DFT-r2SCAN gives a RuSb/InP(001) Schottky contact an interfacial energy of 0.69 J/m2.
r2SCAN+rVV10 with HSE06 band edges gives F-43m AlAs(110) on R-3 MnTiO3(01-12) a valence-band offset (AlAs minus MnTiO3) of 1.71 eV and a conduction-band offset (AlAs minus MnTiO3) of 0.34 eV.
a dielectric-dependent hybrid+SOC predicts that BaHf0.5Sn0.5O3/BaZr0.5Sn0.5O3 on BaHf0.5Sn0.5O3(001) has a valence-band offset (BaHf0.5Sn0.5O3 minus BaZr0.5Sn0.5O3) of -0.017 eV, a calculated energy gap of BaHf0.5Sn0.5O3 of 6.440 eV and a calculated energy gap of BaZr0.5Sn0.5O3 of 6.492 eV.
r2SCAN+rVV10 with HSE06 band edges gives a LiNbO2(0001)/SrZrN2(10-14) junction a valence-band offset (LiNbO2 minus SrZrN2) of 0.77 eV and a conduction-band offset (LiNbO2 minus SrZrN2) of 1.98 eV.
r2SCAN+rVV10 gives the ScPd3(111)/Hf(0001) interface a work of separation (WoS) of 4.35 J/m2, a d_min (film–substrate) of 2.75 Å and a contact potential Vc of -0.08 eV.
r2SCAN with HSE06 band edges gives a Ru2Si/AlAs(110) Schottky contact (remark: this method failed a lab check: a barrier's change between two contacts on one III–V crystal; this method failed a lab check: a barrier's change between two nitrides or other such compounds on Si or Ge) a Schottky barrier to the conduction band of 0.78 eV and a Schottky barrier to the valence band of 1.21 eV.
r2SCAN+rVV10 predicts that Au(001)/paratellurite-structured TeO2(100) has an interfacial separation of 2.51 Å.
DFT-r2SCAN gives a largely disordered LuW gate on amorphous ZrO2, with 4.5 O/nm² at the interface (remark: a learned potential made the glass; this method failed its lab check) an eWF of 3.446 eV.
DFT-HSE06 predicts that interstitial Cl at the Al(001)/Ge(001) interface (1.55 x 10^14 cm^-2) (remark: another sort of site lies lower; a lone dopant may differ; an idealized interface; the same calculation in r2SCAN failed its lab check) has an electron Schottky barrier height of 0.50 eV and a p-type Schottky barrier height of 0.25 eV.
r2SCAN+rVV10 gives Al3Sc(111)/delafossite-structured PdCoO2(01−12) an interfacial separation of 0.42 Å.
r2SCAN+rVV10 gives the BeSiN2(100)/ZrSiO4(110) interface a work of separation (WoS) of 0.86 J/m2, a d_min (film–substrate) of 1.78 Å and an interface dipole of 1.83 eV.
r2SCAN+rVV10 predicts that the InSe(0001) (P-6m2)/CaF2(111) interface has a work of separation (WoS) of 0.29 J/m2, a d_min (film–substrate) of 3.38 Å and an interface dipole of -0.06 eV.